DFT results

Formula	Space group	System	Method	Remark	Result
ZnNiLa2	#38	(001)-plane biaxial strain: -1.5%	AM05	-	density of states within about 0.2 eV of the Fermi level 1.109 states/eV per atom; mean Fermi velocity 2.447 10⁵ m/s; energy relative to the unstrained cell 2.087 meV/atom; mean in-plane stress, positive in tension -0.862 GPa
PtPdTe4	P-3m1	-	WC	doubtful: the average over energy may be far from the value at the Fermi level itself, and can even change the other way	density of states within about 0.2 eV of the Fermi level 0.466 states/eV per atom
CuHfSrAs2	#119	-	r2SCAN+rVV10	-	density of states within about 0.2 eV of the Fermi level 0.609 states/eV per atom
Sb3GaP4	#156	constrained to the In3GaP4 lattice	r2SCAN+D4+SOC	-	density of states within about 0.2 eV of the Fermi level 0.377 states/eV per atom
GaCuRhCa2	#44	under 2 GPa	OFR2	-	density of states within about 0.2 eV of the Fermi level 0.496 states/eV per atom
epsilon-FeSi-type NiSi	-	[001] axis strained uniaxially by -1.2%	HSE06	-	density of states within about 0.2 eV of the Fermi level 0.225 states/eV per atom; energy relative to the unstrained cell 0.129 meV/atom; uniaxial stress, positive in tension 0.416 GPa
Ni2Y2Te	#187	-	AM05	-	density of states within about 0.2 eV of the Fermi level 1.199 states/eV per atom
CuAu	#221	-	OFR2	-	density of states within about 0.2 eV of the Fermi level 0.288 states/eV per atom; mean Fermi velocity 12.43 10⁵ m/s